First-principles data

Q: What does rev-vdW-DF2 give for an ordered monolayer of the alkyne C12H5F17 (R-C≡CH → RCC* + ½ H2, R = 1H,1H,2H,2H-perfluorodecyl) on bare RuAl(110) (3.19 molecules per nm², 2 per cell) (remark: r2SCAN+rVV10's magnetism here may be an artefact)?
A: The tail gauche bond count is 0 per cell, the average number of bonds anchoring the adsorbate to the surface is 5 per molecule, the mean bonding distance between carbon in the molecule and aluminum in the surface is 2.17 Å and the mean bonding distance between carbon in the molecule and ruthenium in the surface is 2.09 Å.